Calculations on the reaction O-[C3H9Si]* + Hf(MeCp)2Me2 → O-Hf(MeCp)2Me* + [C3H9Si]Me (Hf(MeCp)2Me2 = dimethylbis(methylcyclopentadienyl)hafnium) at a full inhibitor layer of (dimethylamino)trimethylsilane (bound by SiMe3(NMe2) + H* → SiC3H9* + C2H7N; 2.8 per nm²), less one molecule per cell, on amorphous SiO2 with 4.1 OH/nm² (1.45 nm² supercell) with ωB97M-V//r²SCAN+rVV10 (remark: not checked against measurements; a higher saddle may lie on the way; from a constrained structure, not a true saddle; one patch of a glass that a learned potential made; the slab has a lower form) yield a transition-state energy (relative to the separated reactants) of 2.38 eV and an activation barrier (from the adsorbed state) of 3.33 eV.